Simulation summary

[rev-vdW-DF2] SiC(CH3)(CHC(CH3)(O))(O)* on Rh(100): shortest bond from adsorbate C to surface Rh = 2.14 Å, shortest bond from adsorbate O to surface Rh = 2.07 Å, shortest bond from adsorbate H to surface Rh = 1.91 Å, shortest bond from adsorbate Si to surface Rh = 2.39 Å, longest C-C bond length within the adsorbate = 1.52 Å, longest C-O bond length within the adsorbate = 1.41 Å